monoclinic ScCuSnS3 (P2_1/m, monoclinic), neutral He interstitial defect (He(i)), 36-atom cell, from the pure elements / MACE-MPA-0 (machine-learned potential) / defect formation energy: 0.1 eV
tetragonal MoNi9Ga2 (P4/mmm, tetragonal), neutral vacant Mo site (VMo), 48-atom cell, from the pure elements / DFT-PBEsol / defect formation energy: 2.1 eV
Pb4SnS4Se (C2/m), neutral S vacancy (next to 6 Pb), 30-atom cell, from the pure elements / DFT-PBEsol / defect formation energy: 2.1 eV
monoclinic Mo8P5 (Pm, monoclinic), neutral vacant Mo site (VMo) (site 3 of 8), 26-atom cell, Mo-rich / r2SCAN+SOC (remark: doubtful: it includes the strain energy of another functional's geometry) / defect formation energy: 1.6 eV
tetragonal YAuBi2 (P4/mmm, tetragonal), neutral vacant Y site (VY), 32-atom cell, from the pure elements / DFT-r2SCAN / defect formation energy: 2.1 eV
trigonal MgCdZn4S6 (P3m1, trigonal), neutral vacant S site (VS) (site 1 of 6), 36-atom cell, from the pure elements / DFT-HSE06 / defect formation energy: 4.0 eV
In5NAs4 (I-4), neutral H interstitial, 30-atom cell, from the pure elements / DFT-r2SCAN / defect formation energy: 0.7 eV
tetragonal Y2NiZn7 (P-4m2, tetragonal), neutral interstitial Zn (Zn(i)), 30-atom cell, from the pure elements / AM05 (remark: doubtful: it includes the strain energy of another functional's geometry) / defect formation energy: 0.3 eV
TaW2MoAs6 (Cm), neutral W-on-As antisite (next to 1 Mo and 3 W), 30-atom cell, from the pure elements / DFT-PBEsol / defect formation energy: 3.2 eV
tetragonal ordered CaPt2Sn0.5Si1.5 (P-4m2, tetragonal), neutral vacant Si site (VSi) (5-fold site), 30-atom cell, from the pure elements / DFT-r2SCAN / defect formation energy: 2.2 eV
Sc5AlN6 (Pmmm), neutral O interstitial, 48-atom cell, from the pure elements / mBEEF (remark: doubtful: it includes the strain energy of another functional's geometry) / defect formation energy: -0.2 eV
orthorhombic ZrNb2C3 (Immm, orthorhombic), neutral vacant C site (VC) (site 1 of 2), 30-atom cell, from the pure elements / PET-MAD-S 1.6 (machine-learned potential) / defect formation energy: 0.5 eV
Pd5In6 (C2/m), neutral Pd vacancy (site 2 of 3), 33-atom cell, Pd-rich / PET-MAD-S 1.6 (machine-learned potential) / defect formation energy: 1.1 eV
hexagonal CaIn3 (P6_3/mmc, hexagonal), neutral vacant Ca site (VCa), 24-atom cell, Ca-rich / DFT-r2SCAN / defect formation energy: 1.9 eV
monoclinic TlAlI4 (P2_1/c, monoclinic), neutral vacant I site (VI) (site 1 of 4), 24-atom cell, from the pure elements / DFT-PBEsol / defect formation energy: 2.7 eV
orthorhombic SrYAgSTe2 (Cmcm, orthorhombic), neutral Ag antisite on the Y site (AgY), 36-atom cell, from the pure elements / DFT (LDA) (remark: doubtful: it includes the strain energy of another functional's geometry) / defect formation energy: 5.5 eV
cubic ScWCr4 (F-43m, cubic), neutral Cr antisite on the Sc site (CrSc), 24-atom cell, from the pure elements / DFT-PBEsol / defect formation energy: 1.2 eV
trigonal NbW3Se7Te (P3m1, trigonal), neutral vacant Se site (VSe) (site 4 of 7), 48-atom cell, from the pure elements / rVV10 / defect formation energy: 2.3 eV
hexagonal BaIrGa2 (P6_3/mmc, hexagonal), neutral H interstitial defect (H(i)), 32-atom cell, from the pure elements / r2SCAN+SOC / defect formation energy: -0.5 eV
monoclinic GaAl2As3 (Pm, monoclinic), neutral Al antisite on the As site (AlAs) (site 6 of 6), 24-atom cell, from the pure elements / PET-OMat-S (machine-learned potential) / defect formation energy: 3.0 eV
tetragonal YMn2Al2C (P4/mmm, tetragonal), neutral vacant Al site (VAl), 24-atom cell, from the pure elements / DFT-r2SCAN / defect formation energy: 1.8 eV
orthorhombic CaTi2IrO8 (Cmmm, orthorhombic), neutral vacant O site (VO) (next to 2 Ti), 24-atom cell, from the pure elements / DFT-HSE06 (remark: doubtful: it includes the strain energy of another functional's geometry) / defect formation energy: 0.0 eV
monoclinic ordered In0.4Ga0.6N (Cm, monoclinic), neutral Ga antisite on the In site (GaIn) (site 2 of 2), 30-atom cell, from the pure elements / WC (remark: doubtful: it includes the strain energy of another functional's geometry) / defect formation energy: -1.6 eV
Mg2IrAl3 (P63/mmc), neutral Ir-on-Al antisite, 36-atom cell, from the pure elements / DFT (LDA) (remark: doubtful: it includes the strain energy of another functional's geometry) / defect formation energy: -0.9 eV